Computed values

Br$_4$Cl$_2$IrLi$_2$ in No. 2 by r2SCAN+D3(BJ) → mean distance from Br to its 3 nearest neighbours 2.608 Å
A15 IrMo$_3$, cadmium at the molybdenum position ($\mathrm{Cd_{Mo}}$), 1 in every 24 substituted by r2SCAN → substitution energy 1.41 eV